Simulation summary

compound; symmetry; system; experiment; functional; remark; result
InGa4Sb5; R3m; Co on Ga's site; -; the study of a defect (r2SCAN+rVV10, against HSE06's band edges); -; defect formation energy (DFE) with EF at the center of the band gap, under defect-favoring growth conditions 1.13 eV
rhombohedral Y3MnNi8; R3m; -; -; DFT (r2SCAN); -; total magnetic moment per atom 0.43 Bohr magnetons per atom
Heusler ScPd2In; Fm-3m; -; -; DFT (r2SCAN); -; E_form -0.88 eV/atom
chalcopyrite ZnSiAs2; I-42d; -; band gap = 1.7 eV (chalcopyrite, 298 K); an optimally tuned hybrid with spin-orbit coupling; -; calculated bandgap energy 1.77 eV
CuMg2GaS4; I-42m; -; -; DFT (r2SCAN); -; incompressibility 70 GPa
orthorhombic Mn16O31F; Fmm2; -; -; r2SCAN+U; -; average volume per atom 9.4 Å³ per atom
orthorhombic CuRhSnS4; Imma; -; -; HSE06 with spin-orbit coupling where it matters, at 300 K; -; m*_DOS,h (HSE06) 1.97 m0
monoclinic BaAu11Zn(041) surface; C2/m; -; -; DFT (r2SCAN); -; surface energy 0.86 J/m2
RbNdW2O8; C2/c; -; -; DFT (r2SCAN); 4f levels left out; calculated minimum direct band gap 4.19 eV
monoclinic PdGeS3; C2/m; -; -; G₀W₀@r2SCAN (with r2SCAN's spin-orbit coupling added); -; "calculated minimum direct band gap (G0W0+SOC) 2.54 eV; calculated difference between the direct and fundamental band gaps (G0W0+SOC) 0.29 eV"
tetragonal Y5GaSe4; I4/m; -; -; DFT (r2SCAN); -; "shear modulus 48 GPa; tensile modulus 118 GPa"
hexagonal Na2MgSn; P63/mmc; -; -; DFT (r2SCAN); -; E_form -0.28 eV/atom